Formula; Symmetry; System; Method; Result; observed
Rb3CuMnO4; No. 63; -; PBE+U; "lattice parameter along the a axis 6.441 Å; length of lattice vector b 9.768 Å; c 11.30 Å"; -
Ta2Nb3N5; R-3m; -; LAK; density of states within about 0.2 eV of the Fermi energy 0.450 states/eV per atom; -
alpha-Si3N4; -; (0001) plane strained biaxially by -1%; GFN1-xTB (tight binding); "energy relative to the unstrained structure 2.527 meV atom⁻¹; average in-plane normal stress (+ tensile, − compressive) -3.535 GPa"; -
wurtzite MgTe; -; +3% strain along [1-100], no Poisson relaxation; HSE06@PBE; calculated minimum direct energy gap 3.079 eV; unstrained MgTe (β, wurtzite, P63mc): band gap = 3.49 eV (direct)
ordered Hg0.5Zn0.5S0.5Te0.5; No. 156; -; PET-OMat-S (machine-learned potential); "modulus of rigidity (Hill average) 18.33 GPa; Hill-averaged Young's modulus 48.41 GPa; C11 70.98 GPa; C12 35.52 GPa; C13 26.13 GPa; C33 88.04 GPa"; -
CsNiGeO4; P63; -; PBE+U; net spin moment 0.0 μ_B/atom; -
InAlO3; No. 194; (0001) plane strained biaxially by +1.5%; GGA-PBE; hole effective mass (harmonic mean over directions) 1.423 m0; -
Y3Si6N11; No. 100; -; GGA-PBEsol; hole effective mass (harmonic mean over directions) 1.548 m0; -
PdAs2; No. 139; (001) plane strained biaxially by -1.2%; PBE+D3(BJ); strain perpendicular to the (001) plane 1.539 %; -
NbOS; -; sheet, -2.4% biaxial strain in its plane; GGA-PBEsol; "avg. NN distance r_NN 2.185 Å; thickness between the outermost atoms 2.758 Å; d_min(Nb–first shell) 2.062 Å; maximum first-shell Nb–neighbour separation r_max 2.062 Å"; -
NaPb; No. 166; -; RPBE; enthalpy of formation -0.1 eV per atom; NaPb (I41/acd): formation enthalpy = -11 kcal/mol (298 K)
ordered Cd0.5Zn0.5Te; No. 115; (110) plane strained biaxially by +2.4%; r²SCAN; conduction-band effective mass 0.10 m0; -